Simulation summary

[SevenNet-0 (machine-learned potential)] Co4NbZr2Ge4 (Imm2): ΔHf = -0.6 eV/atom